Simulation summary

compound & symmetry & case & theory & cell volume per atom [Å³/atom] \\
\hline
Hf₂ZrAl & Pmm2 & - & PBE & 21 \\
WMoN₂ & Imm2 & -2% uniaxial strain along [100] & PBE & 10 \\